r2SCAN+rVV10 predicts that a free-standing 1H-WS$_{2}$ monolayer with one top-face S monovacancy and a single N atom on the sheet (site it lands in, approaching from the top) has a signed height above the sheet's mid-plane of 0.96 Å, a QTAIM charge of N of -1.19 e, a N magnetic moment integrated in the PAW sphere of 0.23 Bohr magnetons, a shortest distance between the guest N and the W atoms of the sheet of 2.01 Å, a largest sheet-atom displacement of 0.07 Å and a total spin magnetic moment of 1 Bohr magnetons.